Simulation summary

| Crystal | Space group | Theory | Remark | Heat of formation [eV per atom] |
|---|---|---|---|---|
| AgKSiF6 | F-43m, No. 216 | r2SCAN | - | -2.90 |
| CeCoSi (cerium cobalt silicide) | P4/nmm, No. 129 | PBEsol | - | -0.67 |
| Pb2TiSnO6 (lead titanium tin oxide) | P4mm, No. 99 | WC | doubtful: it includes the strain energy of another functional's geometry | -1.93 |
| Ti-Ta-Ru-Cu compound Ti3Ta2Ru4Cu | P4mm, No. 99 | PBE | doubtful: it includes the strain energy of another functional's geometry | -0.46 |
| Li2GeMn3O8 | Cmc21 | PBE+U | - | -2.09 |
| MgCd2O3 (magnesium cadmium oxide) | Imm2, No. 44 | PBEsol | - | -1.61 |
| Pb2Zr2Ni3O8 (lead zirconium nickel oxide) | I4/mmm, No. 139 | LDA | doubtful: it includes the strain energy of another functional's geometry | -1.87 |
| Ba2OBr2 | Cmmm, No. 65 | SevenNet-0 (machine-learned potential) | - | -2.41 |